Computed values

- Cu5Sn (F-43m), neutral Cu vacancy (16-fold site), 24-atom cell: PBEsol density of states within about 0.4 eV of the Fermi energy 0.404 states/eV per atom
- PdNb₂S₆ (C2/m), neutral antisite Pd on the S sublattice (Pd_S) (site 2 of 3), 27 atoms per supercell: LDA density of states within about 0.4 eV of the Fermi energy 0.197 states/eV per atom